First-principles data

Compound & Symmetry & System & Theory & Remark & ε$_{zz}$ (z normal to the (0001) plane) [%] \\
\hline
CoRu$_{5}$ & P$\bar{3}$m1, trigonal & -1.5% biaxial strain in the (0001) plane & GGA-PBE & - & 0.813 \\
Ga3N2P & P3m1 & -1.2% biaxial strain in the (0001) plane & r²SCAN & - & 0.539 \\
Zn2SSe & P3m1 & +0.75% biaxial strain in the (0001) plane & r²SCAN & - & -0.400 \\
Cu$_{3}$BiS$_{3}$ & R$\bar{3}$, rhombohedral & -1.6% biaxial strain in the (0001) plane & GGA-PBEsol & - & 1.420 \\
Co$_{3}$FeS$_{8}$ & R$\bar{3}$, rhombohedral & +2% biaxial strain in the (0001) plane & GGA-PBE & - & -1.321 \\
Zn₂HfSnO₆ & #146 & -2% equibiaxial strain in (0001) & GGA-PBEsol & doubtful & 1.947 \\
Zn$_{5}$La & P6/mmm, hexagonal & -1.6% biaxial strain in the (0001) plane & GGA-PBEsol & - & 1.139 \\
MoWSe$_{3}$Te & P3m1, trigonal & -1.2% biaxial strain in the (0001) plane & r2SCAN+D3(BJ) & - & 0.529 \\
In2PAs & P3m1 & +3% biaxial strain in the (0001) plane & r²SCAN & - & -1.671 \\
AlB2N3 & P63mc & +1% biaxial strain in the (0001) plane & LDA & - & -0.249 \\
Ge$_{2}$SbAuTe$_{5}$ & P3m1, trigonal & +2% biaxial strain in the (0001) plane & rev-vdW-DF2 & - & -2.384 \\
ZnSiN$_{2}$ & P3m1, trigonal & +2.4% biaxial strain in the (0001) plane & GGA-PBE & - & -0.991 \\
GaInSe$_{2}$ & P3m1, trigonal & +1.5% biaxial strain in the (0001) plane & r2SCAN+D3(BJ) & - & -0.819 \\
NbCuO$_{3}$ & R$\bar{3}$c, rhombohedral & -1% biaxial strain in the (0001) plane & GGA-PBE & doubtful & 1.098 \\
calcite-type NaNO$_{3}$ & - & +1.5% biaxial strain in the (0001) plane & GGA-PBEsol & - & -1.672 \\
CaY2CrO6 & R-3 & -1% biaxial strain in the (0001) plane & GGA-PBEsol & - & 0.542 \\
4H-ZnSe & - & +3.6% biaxial strain in the (0001) plane & GGA-PBEsol & - & -2.163 \\
δ-GaSe & - & +1.5% biaxial strain in the (0001) plane & PBE+D3(BJ) & - & -0.921 \\
Zn$_{3}$HgS$_{4}$ & P3m1, trigonal & +0.75% biaxial strain in the (0001) plane & GGA-PBE & - & -0.479 \\
FeRuBi$_{2}$O$_{6}$ & R3, rhombohedral & -2.4% biaxial strain in the (0001) plane & GGA-PBEsol & - & 4.754 \\
Al$_{4}$NiPt$_{3}$ & R3, rhombohedral & +1% biaxial strain in the (0001) plane & GGA-PBEsol & - & -0.904 \\
Ge4Si3 & R3m & -1.2% biaxial strain in the (0001) plane & GGA-PBEsol & - & 0.503 \\
MoWTaN$_{3}$ & R3, rhombohedral & +3% biaxial strain in the (0001) plane & r²SCAN & - & -1.725 \\
Cd$_{2}$SeTe & R3m, rhombohedral & -1% biaxial strain in the (0001) plane & GGA-PBE & - & 0.797 \\
LaYO3 & P-3m1 & +1.5% biaxial strain in the (0001) plane & GGA-PBEsol & - & -1.821 \\
BiNi$_{2}$Y$_{2}$Sb & R3m, rhombohedral & +1.5% biaxial strain in the (0001) plane & GGA-PBEsol & - & -1.100 \\
Al$_{3}$NiCo & R3m, rhombohedral & -1% biaxial strain in the (0001) plane & GGA-PBEsol & - & 1.117 \\
HfSiC2 & R3m & -3% biaxial strain in the (0001) plane & GGA-PBEsol & - & 1.546 \\
SrCaF4 & R-3m & +3% biaxial strain in the (0001) plane & GGA-PBEsol & - & -2.634 \\
MoWS$_{2}$Se$_{2}$ & P$\bar{6}$m2, hexagonal & -3% biaxial strain in the (0001) plane & PBE+D3(BJ) & - & 1.109 \\
rhombohedral CrBr$_{3}$ & - & -0.5% biaxial strain in the (0001) plane & rev-vdW-DF2 & - & 0.244 \\
MoNbS$_{2}$Se$_{2}$ & P3m1, trigonal & -3.6% biaxial strain in the (0001) plane & PBE+D3(BJ) & - & 1.400 \\